First-principles data

ωB97X-D3(BJ) run on gaseous TiCl(OMe), name: chloro(methoxo)titanium finished: vibrational zero-point energy = 1.159 eV, ω_max (harmonic) = 3107 cm-1